Calculations on the intermediate in the aqueous cleavage of the Si-Br bond of Si(SiH3)3-Br (a cluster model of silicon after a halogen's etch) by HF2⁻ (6 further explicit waters, etchant at 1 mol/L, associative path; at this point: adduct) with ωB97M-V/SMD//B3LYP-D4 yield a Wiberg bond order (WBO) of the silicon–bromine bond to the leaving group of 0.27, an intrinsic atomic orbital (IAO) charge on the Si center of 0.42 e, an IAO partial charge of the leaving bromine atom of -0.69 e and a WBI(Si–F, new bond) of 0.44.